One Ar atom in Ga2O3 glass (at one cell's bottleneck, in a ring of 5 Ga and 5 O atoms, centred 1.12 Å from the nearest atom of the undisturbed glass, closest contact Ar to O 2.57 Å, at the transition state) was studied in r2SCAN+rVV10 (remark: a learned potential made the glass; bonds of the glass change; a lower path may be missing), where its Ar Bader charge equals -0.02 e, its displacement of the most displaced atom of the amorphous host equals 1.76 angstrom and its distortion energy of the glass matrix equals 2.71 eV.

an additional Ar atom in a-Ta4N5 (in one cell, at the highest saddle of the easiest endless path, with nearby atoms Ta 2.41, N 2.42, N 2.46, N 2.46, Ta 2.47, N 2.49, N 2.60, N 2.65, Ta 2.79, Ta 2.85, Ta 2.88, Ta 3.06 Å away) was studied in r²SCAN (remark: a learned potential made the glass), where its Ar Bader charge equals -0.16 e, its estimated argon partial volume v_Ar equals 13.7 Å^3 and its maximum atomic displacement in the host (occurring for N) equals 0.86 angstrom.

Ar trapped at a vacancy of Rh in RhAl [Pm-3m] (Ar next to 8 Al and 6 Rh) was studied in r²SCAN, where its Bader charge on Ar equals -0.40 e and its argon atomic volume V from Bader partitioning equals 15.2 Å^3.